Computed values

Task: estimate the r²SCAN with spin–orbit coupling result for rhombohedral FeIr$_3$Zr$_2$ (#166).
Answer: Ir orbital moment for magnetization along [0.50 1 −0.12] 0.023 Bohr magnetons and m$_L$(Ir) with spins along the a direction 0.022 Bohr magnetons

Q: What does r²SCAN with spin–orbit coupling give for rhombohedral Co$_4$MnTi$_3$ (#166)?
A: The orbital magnetic moment of manganese with spins along c is 0.014 Bohr magnetons and the m$_L$(Mn) with spins along the a direction is 0.013 Bohr magnetons.

Task: estimate the r²SCAN with spin–orbit coupling result for tetragonal C$_2$FeMnSc (#119).
Answer: orbital magnetic moment of manganese with spins along c 0.015 Bohr magnetons, orbital magnetic moment of iron with spins along c 0.015 Bohr magnetons, m$_L$(Sc) with spins along the a direction -0.005 Bohr magnetons and m$_L$(Mn) with spins along the a direction 0.019 Bohr magnetons

Q: What does r²SCAN with spin–orbit coupling give for monoclinic IrO$_6$Ra$_3$ (#12)?
A: The Ir orbital moment for magnetization along the b axis is -0.024 Bohr magnetons and the orbital moment μ$_L$ of Ir with magnetisation parallel to [101] is -0.022 Bohr magnetons.

Task: estimate the r²SCAN with spin–orbit coupling result for tetragonal CrPdPt$_2$ (#123).
Answer: orbital magnetic moment of chromium with spins along c 0.047 Bohr magnetons

Task: estimate the r²SCAN with spin–orbit coupling result for tetragonal AuTiV (#129).
Answer: orbital magnetic moment of titanium with spins along c 0.031 Bohr magnetons

Q: What does r²SCAN with spin–orbit coupling give for hexagonal MnMoSi (#189)?
A: The orbital magnetic moment of manganese with spins along c is 0.038 Bohr magnetons and the orbital moment μ$_L$ of Mn with magnetisation parallel to [210] is 0.032 Bohr magnetons.

Task: estimate the r²SCAN with spin–orbit coupling result for tetragonal CoLa$_2$N$_2$ (#139).
Answer: orbital magnetic moment of cobalt with spins along c 0.045 Bohr magnetons